Simulation summary

[r2SCAN meta-GGA] CrMnTa4 [P4/mmm]: ω_p = 5.53 eV, r.m.s. Fermi speed = 5.40 ×10⁵ m/s, electrical resistivity times electron MFP = 9.21 ×10⁻¹⁶ Ω m², ħω_p,min = 4.13 eV, ω_p,max = 6.11 eV, best-axis ρλ = 7.46 ×10⁻¹⁶ Ω m²
[r2SCAN meta-GGA] Ga3Ge [Fm-3m]: ω_p = 11.92 eV, r.m.s. Fermi speed = 15.7 ×10⁵ m/s, electrical resistivity times electron MFP = 5.67 ×10⁻¹⁶ Ω m²
[r2SCAN meta-GGA] ε-NTi2 [P42/mnm]: ω_p = 3.94 eV, r.m.s. Fermi speed = 4.02 ×10⁵ m/s, electrical resistivity times electron MFP = 13.0 ×10⁻¹⁶ Ω m², ħω_p,min = 3.14 eV, ω_p,max = 5.19 eV, best-axis ρλ = 7.43 ×10⁻¹⁶ Ω m²
[r²SCAN+rVV10] AuPdPtTe4 [Imma]: ω_p = 2.48 eV, r.m.s. Fermi speed = 4.13 ×10⁵ m/s, electrical resistivity times electron MFP = 35.8 ×10⁻¹⁶ Ω m², ħω_p,min = 2.34 eV, ω_p,max = 2.58 eV, best-axis ρλ = 32.6 ×10⁻¹⁶ Ω m²
[r2SCAN meta-GGA] Al5CuMo2 [P4/mmm]: ω_p = 1.96 eV, r.m.s. Fermi speed = 4.69 ×10⁵ m/s, electrical resistivity times electron MFP = 62.2 ×10⁻¹⁶ Ω m², ħω_p,min = 1.68 eV, ω_p,max = 2.42 eV, best-axis ρλ = 40.9 ×10⁻¹⁶ Ω m²
[r2SCAN meta-GGA] Ba3In2Sr2 [R-3m]: ω_p = 1.75 eV, r.m.s. Fermi speed = 2.64 ×10⁵ m/s, electrical resistivity times electron MFP = 44.4 ×10⁻¹⁶ Ω m², ħω_p,min = 1.61 eV, ω_p,max = 2.00 eV, best-axis ρλ = 34.3 ×10⁻¹⁶ Ω m²
[r2SCAN meta-GGA] AlRu3Sc4 [P4/mmm]: ω_p = 4.60 eV, r.m.s. Fermi speed = 4.93 ×10⁵ m/s, electrical resistivity times electron MFP = 12.4 ×10⁻¹⁶ Ω m², ħω_p,min = 4.53 eV, ω_p,max = 4.75 eV, best-axis ρλ = 12.2 ×10⁻¹⁶ Ω m²
[r2SCAN meta-GGA] Al3IrPd2Sc3 [P-62m]: ω_p = 3.28 eV, r.m.s. Fermi speed = 3.44 ×10⁵ m/s, electrical resistivity times electron MFP = 17.1 ×10⁻¹⁶ Ω m², ħω_p,min = 2.61 eV, ω_p,max = 4.32 eV, best-axis ρλ = 9.14 ×10⁻¹⁶ Ω m²
[r2SCAN meta-GGA] IrRh [C2/m]: ω_p = 7.72 eV, r.m.s. Fermi speed = 5.07 ×10⁵ m/s, electrical resistivity times electron MFP = 4.52 ×10⁻¹⁶ Ω m², ħω_p,min = 7.28 eV, ω_p,max = 8.24 eV, best-axis ρλ = 3.75 ×10⁻¹⁶ Ω m²
[r2SCAN meta-GGA] orthorhombic BFe3 [Pnma]: ω_p = 3.02 eV, r.m.s. Fermi speed = 2.82 ×10⁵ m/s, electrical resistivity times electron MFP = 17.0 ×10⁻¹⁶ Ω m², ħω_p,min = 2.57 eV, ω_p,max = 3.41 eV, best-axis ρλ = 14.0 ×10⁻¹⁶ Ω m²
[r2SCAN meta-GGA] YPt9Sn2 [P4/mmm]: ω_p = 2.91 eV, r.m.s. Fermi speed = 3.40 ×10⁵ m/s, electrical resistivity times electron MFP = 21.5 ×10⁻¹⁶ Ω m², ħω_p,min = 2.73 eV, ω_p,max = 2.99 eV, best-axis ρλ = 20.3 ×10⁻¹⁶ Ω m²
[r2SCAN meta-GGA] Au3Zn2Sn2 [C2/m]: ω_p = 6.84 eV, r.m.s. Fermi speed = 10.8 ×10⁵ m/s, electrical resistivity times electron MFP = 11.7 ×10⁻¹⁶ Ω m², ħω_p,min = 5.73 eV, ω_p,max = 7.34 eV, best-axis ρλ = 10.4 ×10⁻¹⁶ Ω m²